Simulation summary

CdSiBi2 [I-42d], +2% uniaxial strain along [100], other dimensions held | DFT-PBEsol | strain energy: 2.360 meV per atom | axial stress under uniaxial loading (tensile positive): 1.133 GPa
Zr₂CN [Pmma, orthorhombic] | PET-OMat-S (machine-learned potential) | formation energy per atom: -1.28 eV per atom
KScSe2 [P-3m1] | rev-vdW-DF2 | volume per atom: 26.3 Å³/atom
CsIrS₂ [R3m, rhombohedral] | evGW0@PBEsol | computed electronic band gap: 2.05 eV
BaSrCa₄P₄ [C2/m, monoclinic] | DFT-PBEsol | volume per atom: 28.8 Å³/atom
Ga₄NP₂As [R3m, rhombohedral] | DFT-r2SCAN | unit-cell parameter a: 3.744 Å | c: 36.70 Å | mass per unit volume: 4.805 g/cm³ | average nearest-neighbour interatomic distance: 2.218 Å
CdCu2SiSe4 [I-42m] | DFT (LDA) | m_h* (harmonic average over directions): 0.157 m_e | modulus of rigidity (Hill average): 27.71 GPa | Hill-averaged Young's modulus: 74.02 GPa | elastic stiffness constant C11: 99.87 GPa | elastic stiffness constant C12: 65.97 GPa
WV₃N₄ [P3m1, trigonal] | optB88-vdW | computed electronic band gap: 0.00 eV
VWSb₄ [Cm, monoclinic] | DFT-r2SCAN (remark: without LO-TO splitting) | top zone-centre optical mode: 271 1/cm
Ba₂Sr₂SSe₃ [Pmmm, orthorhombic] | rMS-RPBEl | volume per atom: 34.2 Å³/atom
Hf₃ZrRh₂ [P4mm, tetragonal] | optB88-vdW | DOS within ~0.4 eV of E_F: 0.793 states/eV per atom
Al₃BN₄ [P4̄3m, cubic], +1% (110) biaxial strain, out-of-plane dimension fixed | r2SCAN+D4 | lowest zone-center optical phonon frequency (negative if imaginary): 348.9 1/cm | average high-frequency dielectric constant: 4.510 | static refractive index n(0) averaged over directions: 2.124
GeSi₅C₂ [Pmm2, orthorhombic] | DFT-HSE06 | volume per atom: 14.8 Å³/atom
WAl₅ [R32, rhombohedral] | DFT-PBEsol (remark: without LO-TO splitting) | top zone-centre optical mode: 405 1/cm
gamma-indium monoselenide | CHGNet 0.3.0+D3(BJ) (machine-learned potential) | volume per atom: 29.1 Å³/atom
Mn₂RhGe [P4/mmm, tetragonal] | PET-OMat-S (machine-learned potential) (remark: without LO-TO splitting) | top zone-centre optical mode: 273 1/cm
MgSnN2 [I-42d] | DFT-PBEsol | elastic stiffness constant C13: 110.7 GPa | elastic stiffness constant C33: 171.9 GPa | elastic stiffness constant C44: 95.21 GPa | ν_VRH: 0.300 | longitudinal acoustic velocity (polycrystalline average): 6.370 km/s | v_t (polycrystal): 3.403 km/s
WPt [Pmma, orthorhombic], keeping the VPt lattice | DFT (LDA) | average band velocity magnitude at E_F: 4.364 10⁵ m/s
SrGaPO [P3m1, trigonal] | DFT-PBEsol | static refractive index n(0) averaged over directions: 2.686 | optical birefringence (extraordinary minus ordinary): -0.636
C2F6O3 [P-1], at 1.5 GPa | r2SCAN+D3(BJ) | maximum first-shell bond length around oxygen: 1.428 Å | relative volume variation: -10.46 %
HfAuCuIn [F-43m] | DFT-PBEsol | formation energy per atom: -0.30 eV per atom
CuGeSbTe [R3m], +3.6% shear strain between [0001] and [11-20] | PET-OMAD-S (machine-learned potential) | strain energy: 2.079 meV per atom | shear stress: 0.679 GPa
Heusler HfPd2Sn [Fm-3m] | DFT-PBEsol | DOS within ~0.2 eV of E_F: 0.401 states/eV per atom | average band velocity magnitude at E_F: 5.445 10⁵ m/s | elastic stiffness constant C11: 164.0 GPa | elastic stiffness constant C12: 171.0 GPa | elastic stiffness constant C44: 71.90 GPa
SrLaZnIn [F4̄3m, cubic] | DFT-PBEsol | volume per atom: 28.9 Å³/atom